| formula | symmetry | functional | result |
|---|---|---|---|
| C$_{10}$H$_{10}$N$_{2}$O$_{3}$ | No. 4 | r2SCAN+rVV10 | hole mass (along a) 1.1 m_e; hole mass (along b) 43 m_e |
| Y2Bi4S9 | P-3c1 | r2SCAN+rVV10 | electron effective mass 1.50 electron masses |
| Bi$_{3}$Ba$_{7}$O$_{2}$ | No. 139 | r2SCAN+rVV10 | shear modulus 19.1 GPa; Young's modulus 49.2 GPa; Poisson ratio 0.28; density 6.44 g/cm³; hydrostatic bulk modulus 37.6 GPa; universal anisotropy index 0.17 |
| C$_{20}$H$_{30}$Cl$_{2}$O$_{2}$P$_{2}$Pt | No. 2 | r2SCAN+rVV10 | elastic constant (C11) 12.9 GPa; elastic constant (C12) 9.4 GPa; elastic constant (C13) 5.2 GPa; elastic constant (C22) 20.2 GPa; elastic constant (C23) 4.3 GPa; elastic constant (C33) 30.8 GPa |
| Al$_{7}$Fe$_{5}$Zr | No. 44 | DFT (r2SCAN) | shear modulus 91.1 GPa; Young's modulus 221 GPa; Poisson ratio 0.21; density 5.10 g/cm³; hydrostatic bulk modulus 128 GPa; universal anisotropy index 0.41 |
| PbRaF$_{6}$ | No. 148 | DFT (r2SCAN) | energy above hull 0.0 meV/atom; cohesive energy 4.14 eV/atom; density 7.14 g/cm³; formation energy with spin-orbit coupling -2.908 eV/atom |
| Cu$_{2}$SrSiS$_{4}$ | No. 23 | r2SCAN + spin-orbit coupling | valence spin splitting 0.00 meV; valence spin splitting coefficient α 0.06 eV Å; conduction spin splitting 0.00 meV |
| Sc$_{4}$S | No. 166 | DFT (r2SCAN) | states at the Fermi level 0.71 per eV per atom |
| IrLaBa$_{2}$O$_{6}$ | No. 225 | DFT (r2SCAN) | mean spins with what they induce (Ir) 1.98 μB |
| KCuUSe4 | P21/m | r2SCAN+rVV10 | formation energy -1.08 eV per atom |
| AuIr$_{2}$La$_{5}$ | No. 140 | DFT (r2SCAN) | volume 28.1 Å³ per atom |
| C$_{20}$H$_{18}$CoN$_{6}$O$_{10}$ | No. 2 | r2SCAN+rVV10 | electron mass (at 14° from a) 4.2 m_e; electron mass (at 14° from the normal to the ac plane) 24 m_e; electron mass (normal to the ab plane) 37 m_e |
| CePu2H8 | #71 | DFT (r2SCAN) | magnetic moment 0.00 μB per atom |
| Co2Ni | Cmcm | DFT (r2SCAN) | magnetisation 1.58 T; spin polarisation at Fermi level -61 % |
| cubic potassium hexabromotellurate | - | r2SCAN+rVV10 | formation energy -1.13 eV per atom |
| BiSn$_{2}$Ag | No. 63 | r2SCAN+rVV10 | formation energy 0.13 eV per atom |